When Ru on Zr's site in monoclinic ZrO2 (P21/c) (charge -2, atom: Zr with 7 O at 1.97 to 2.29 Å, 3.9 Å from the defect) is calculated with r²SCAN ΔSCF (remark: such values missed their lab check, which had only other elements), the core-level Zr 3d binding-energy shift (relative to the perfect crystal) is -0.92 eV, the initial-state part of the Zr 3d shift (relative to the perfect crystal) is -0.59 eV and the final-state (screening) part of the Zr 3d shift (relative to the perfect crystal) is -0.33 eV.
When a Zr atom (bonded to 6 O at 1.95 to 2.22 Å; 1.3 Å into the amorphous Hf0.5Zr0.5O2 from the interface) in a stack of amorphous Hf0.5Zr0.5O2 on amorphous SiO2 is calculated with r²SCAN ΔSCF on HSE06 geometries (remark: atoms' shifts narrowly missed their lab check; one small model of the interface), the core-level Zr 3d binding-energy shift (relative to the mean line inside the amorphous Hf0.5Zr0.5O2) is -0.13 eV.